DFT results

* monoclinic Sr6PtAg2N (P21/c): r2SCAN meta-GGA field gradient Vzz (Ag) 2.76 ×10²¹ V/m², field gradient's asymmetry (Ag) 0.39, field gradient Vzz (N) 0.57 ×10²¹ V/m², field gradient's asymmetry (N) 0.35, quadrupole coupling size (N) 0.283 MHz, highest NQR line (N) 0.237 MHz
* AcRu2Si2 (I4/mmm): r2SCAN meta-GGA field gradient Vzz (Ac) -45.2 ×10²¹ V/m², field gradient's asymmetry (Ac) 0.00, field gradient Vzz (Ru) 5.49 ×10²¹ V/m², field gradient's asymmetry (Ru) 0.00, quadrupole coupling size (Ru) 61.1 MHz, highest NQR line (Ru) 18.3 MHz
* monoclinic Sc2PtGa (P21/m): r2SCAN meta-GGA field gradient Vzz (Ga) 9.28 ×10²¹ V/m², field gradient's asymmetry (Ga) 0.06, quadrupole coupling size (Ga) 38.4 MHz, highest NQR line (Ga) 19.2 MHz
* cubic Co3Sn7 (Im-3m): r2SCAN meta-GGA field gradient Vzz (Co) -0.56 ×10²¹ V/m², field gradient's asymmetry (Co) 0.00, quadrupole coupling size (Co) 5.70 MHz, highest NQR line (Co) 1.22 MHz